Simulation summary

* trigonal CNb2 (P-3m1), +1.6% isotropic strain within the (0001) plane: DFT-PBE lowest optical phonon at the zone centre (negative if imaginary) 143.4 cm⁻¹
* rhombohedral P2PbSn (R3m), +4.5% isotropic strain within the (0001) plane: r²SCAN+D3(BJ) energy relative to the unstrained cell 33.65 meV/atom, mean in-plane stress, positive in tension 3.656 GPa
* rocksalt GaP: DFT-r2SCAN density of states within about 0.2 eV of the Fermi level 0.513 states/eV per atom, mean Fermi velocity 8.090 10⁵ m/s, energy relative to the zinc blende structure 504.1 meV/atom
* tetragonal Fe2Ni3Pt3 (P4mm), +2% isotropic strain within the (001) plane: PET-OMat-S (machine-learned potential) energy relative to the unstrained cell 7.047 meV/atom, mean in-plane stress, positive in tension 4.018 GPa